Computed values

When ZrZnF<sub>6</sub> (space group R-3) (+0.8% [0001] uniaxial strain) is calculated with DFT (PBEsol), the lowest q = 0 optical phonon frequency ν<sub>opt</sub> (minus sign if imaginary) is 21.89 cm-1, the direction-averaged optical dielectric constant is 2.232, the isotropically averaged refractive index n(λ → ∞) is 1.494 and the n<sub>e</sub> − n<sub>o</sub> is 0.004.